[r2SCAN] Sr3Ga4Ge2 (space group C2/m): lightness (L*) = 73, CIELAB a* = -4, b* value = 1, CIELAB chroma = 4
[r2SCAN] BaSr2Ga2Ge2 (space group Immm): lightness (L*) = 72, CIELAB a* = -3, b* value = -2, CIELAB chroma = 3